DFT results

With GGA-PBEsol, we obtain for Al2InN5Sc2 (C2/m, monoclinic) a shortest distance from Sc to its first shell of neighbours of 2.122 Å and a longest distance from Sc to its first shell of neighbours of 2.353 Å.

With GGA-PBEsol, we obtain for Al2InN4Sc (Pm, monoclinic) a shortest distance from Sc to its first shell of neighbours of 2.059 Å and a longest distance from Sc to its first shell of neighbours of 2.139 Å.

Calculations on Sc2O3 (C2/m) with r²SCAN yield a shortest distance from Sc to its first shell of neighbours of 2.005 Å and a longest distance from Sc to its first shell of neighbours of 2.353 Å.

Calculations on O7Sc2Ti2 (C2/m, monoclinic) with GGA-PBEsol yield a shortest distance from Sc to its first shell of neighbours of 2.043 Å and a longest distance from Sc to its first shell of neighbours of 2.161 Å.

Calculations on ScAlO3 (C2/m) with GGA-PBEsol yield a shortest distance from Sc to its first shell of neighbours of 2.032 Å and a longest distance from Sc to its first shell of neighbours of 2.169 Å.